Simulation summary

formula  space group  functional  remark  energy relative to the composition-weighted average of ZrSiO4 and TiSiO4 in their I41/a forms [meV per atom]
O8Si2TiZr  No. 82  LAK  doubtful: it includes the strain energy of another functional's geometry  18.25